tetragonal Al3Ru2 (space group I4/mmm, no. 139), beryllium diffusion by exchange with a vacancy, replacing ruthenium, with a ruthenium-site vacancy as its partner by DFT-r2SCAN (remark: not checked against measurements; activation energies built on it missed their lab check) -> migration barrier within the (001) plane 3.30 eV, upper bound on the 3D migration barrier 5.63 eV, highest saddle-point energy for solute jumps, relative to the most stable solute–vacancy pair 3.30 eV
zinc-blende GaSb (space group F-43m, no. 216), copper diffusing interstitially, path: the lowest for long-range travel, charge +1 by DFT-PBEsol (remark: not checked against measurements) -> activation barrier for hopping 0.17 eV
ZrC (space group Fm-3m), Cd migration by the interstitial mechanism by optB86b-vdW on r2SCAN geometries (remark: not checked against measurements) -> activation energy for migration in three dimensions 3.06 eV, transition-state solution energy of Cd, highest saddle, vs. elemental bulk Cd 10.88 eV, ΔE (true interstitial − most stable form, on a host atom's site) 1.96 eV, migration barrier for purely interstitial diffusion, without occupying a host lattice site 1.10 eV
NbC (space group Fm-3m), Mg migration by the interstitial mechanism by DFT-r2SCAN (remark: not checked against measurements) -> activation energy for migration in three dimensions 1.60 eV, transition-state solution energy of Mg, highest saddle, vs. elemental bulk Mg 9.99 eV
Pd2Si (space group P-62m), W migration by the interstitial mechanism by optB86b-vdW on r2SCAN geometries (remark: not checked against measurements; a lower, disordered structure isn't counted; the whole cell distorts, so it may depend on the cell's size) -> migration barrier within the (001) plane 1.91 eV, activation energy for migration in three dimensions 2.30 eV, transition-state solution energy of W, highest saddle, vs. elemental bulk W 4.70 eV
monoclinic AlAu (space group P21/m, no. 11), Al_i defect, angle between the a and c axes of 92° by RPBE (remark: the same calculation in r2SCAN missed its lab check on diffusion in compounds; a lower path may exist; the path runs obliquely to this direction) -> energy barrier for defect migration across (001) 0.64 eV, Ea for diffusion across (001) (formation + migration), stoichiometric crystal at 300 °C 2.35 eV
TaN (space group P-62m), Rh migration by the interstitial mechanism by PBEsol on r2SCAN geometries (remark: not checked against measurements) -> migration energy along [001] 2.44 eV, upper bound on the 3D migration barrier 3.30 eV, ΔE (true interstitial − most stable form, on a host atom's site) 0.92 eV, migration barrier for purely interstitial diffusion, without occupying a host lattice site 1.52 eV
diffusion of the interstitial C in bulk IrAl by DFT-PBEsol (remark: the same calculation in r2SCAN missed its lab check) -> barrier to migration 0.22 eV
cubic AlSc (space group Pm-3m, no. 221), platinum diffusion by exchange with a vacancy, replacing aluminum, with an aluminum-site vacancy as its partner by DFT-r2SCAN (remark: not checked against measurements; the whole cell distorts, so it may depend on the cell's size; an upper bound; activation energies built on it missed their lab check) -> activation energy for migration in three dimensions 2.85 eV, highest saddle-point energy for solute jumps, relative to the most stable solute–vacancy pair 2.35 eV
hexagonal MoP (space group P-6m2, no. 187), platinum diffusing interstitially by optB86b-vdW on r2SCAN geometries (remark: not checked against measurements) -> migration barrier within the (001) plane 1.87 eV, activation energy for migration in three dimensions 1.88 eV, transition-state solution energy of Pt, highest saddle, vs. elemental bulk Pt 7.36 eV
trigonal Al3Ni2 (space group P-3m1, no. 164), platinum diffusion by exchange with a vacancy, replacing nickel, with a nickel-site vacancy as its partner by DFT-r2SCAN (remark: not checked against measurements; activation energies built on it missed their lab check) -> migration barrier within the (001) plane 2.86 eV, upper bound on the 3D migration barrier 3.03 eV, highest saddle-point energy for solute jumps, relative to the most stable solute–vacancy pair 2.86 eV
hexagonal AlTa2C (space group P63/mmc, no. 194), rhenium diffusing interstitially by optB86b-vdW on r2SCAN geometries (remark: not checked against measurements) -> migration barrier within the (001) plane 1.13 eV, upper bound on the 3D migration barrier 8.53 eV, transition-state solution energy of Re, highest saddle, vs. elemental bulk Re 3.36 eV
cubic HfC (space group Fm-3m, no. 225), rhodium diffusion by exchange with a vacancy, replacing carbon, with a carbon-site vacancy as its partner by optB86b-vdW on r2SCAN geometries (remark: not checked against measurements; activation energies built on it missed their lab check) -> activation energy for migration in three dimensions 3.17 eV, highest saddle-point energy for solute jumps, relative to the most stable solute–vacancy pair 1.25 eV
hexagonal WC (space group P-6m2, no. 187), iron diffusing interstitially by DFT-r2SCAN (remark: not checked against measurements) -> migration barrier within the (001) plane 2.95 eV, upper bound on the 3D migration barrier 4.47 eV, transition-state solution energy of Fe, highest saddle, vs. elemental bulk Fe 9.41 eV
trigonal V2N (space group P-31m, no. 162), iridium diffusion by exchange with a vacancy, occupying the V lattice site, associated with a missing V atom by DFT-r2SCAN (remark: not checked against measurements; activation energies built on it missed their lab check) -> migration barrier within the (001) plane 2.61 eV, upper bound on the 3D migration barrier 3.45 eV, highest saddle-point energy for solute jumps, relative to the most stable solute–vacancy pair 2.03 eV
orthorhombic Ni2Si (space group Pnma, no. 62), iridium diffusing interstitially, lattice parameters b < a < c by optB86b-vdW on r2SCAN geometries (remark: not checked against measurements; the whole cell distorts, so it may depend on the cell's size) -> migration energy along [010] 1.70 eV, activation energy for migration in three dimensions 1.79 eV, transition-state solution energy of Ir, highest saddle, vs. elemental bulk Ir 4.59 eV